{"compound": "Sr₄BiBr₅", "space_group": "C2/m, monoclinic", "system": "(100) facet, 9.2 Å thick layer", "method": "PBEsol", "surface energy [J m⁻²]": 0.16}
{"compound": "LaPt₄Al₃", "space_group": "R3̄m, rhombohedral", "system": "Zn_Al (8-fold site), 1 in every 21 substituted", "method": "SOGGA", "energy of substitution [eV]": 1.05}